DFT (PBEsol) predicts that the (10-11) surface of ilmenite CdTiO3 (R-3) (4.3 Å film) has an ionisation energy of 5.92 eV.
DFT (PBEsol) gives the (0 1 0) facet of β-NaFeO2-type InLiSe$_{2}$ (8.4 Å film) an ionisation energy of 6.04 eV.
RPBE+D3 gives a 2D sheet of ordered InSe$_{0.5}$S$_{0.5}$ (#160) (3 layers) (remark: doubtful) an ionisation energy of 5.76 eV.
HSE06@PBE predicts that the (0 1 0) facet of Ta$_{2}$O$_{5}$ (#59) (19.5 Å film) has an ionisation energy of 6.81 eV.